We ran PBE on Mo2Ru3Co (Cm) (+2.4% uniaxial strain along [010], other dimensions held) and found that its mean nearest-neighbor separation is 2.641 Å, its shortest Co–X distance (X in the first shell) is 2.627 Å and its largest Co–ligand distance in the first coordination shell is 2.810 Å. When WC-type tantalum carbide is calculated with PBEsol, the in-plane ρλ product is 5.907 10⁻¹⁶ Ω m² and the ρλ along the c-axis is 9.822 10⁻¹⁶ Ω m². We ran HSE06 on SnSi4Ge5 (Cm) (+2.4% uniaxial strain along [001], other dimensions held) and found that its calculated electronic band gap is 0.9 eV. When Mn4Ir3RhSi4 (Pm, monoclinic) (uniaxial [010] strain of -0.8%) is calculated with PET-OMat-S (machine-learned potential), the V/N is 14 Å³ per atom.